## LiH2OCl in #51, F incorporated on the O sublattice, 1 in 8
BLYP results
remark: doubtful: it includes the strain energy of another functional's geometry
substitution energy: 3.95 eV

## Pt-Cu compound PtCu6 in #166
HISS results
DOS within ~0.4 eV of E_F: 0.211 states/eV per atom

## strontium copper oxide Sr2Cu3O5 in #65, (1 0 0) surface plane, 7.8 Å film
BLYP results
DOS within ~0.2 eV of E_F: 0.768 states/eV per atom

## niobium arsenide NbAs2 in #12, (1 1 0) surface plane, 9.3 Å film
MS2 results
remark: doubtful: it includes the strain energy of another functional's geometry
surface energy γ: 1.55 J/m^2